Simulation summary

At the DFT (PBEsol) level, the (001) surface of ordered Zr0.2Ti0.8N (#87) (6.5 Å film) shows a work function φ of 2.81 eV.
At the rev-vdW-DF2 level, a neutral Cr vacancy in GeCrTe3 (R-3) (30-atom cell, from the pure elements) shows a formation enthalpy of 1.78 eV.
According to revPBE, InLiAsCl (#160) has an atomic volume of 28.9 Å³/atom.
At the DFT (r2SCAN) level, NiCoFe (#156) shows a N(E) within ~0.4 eV of EF of 0.921 states/eV per atom, a spin polarisation near the Fermi level of -70.94 % and a maximum atom-resolved spin moment of 2.884 Bohr magnetons.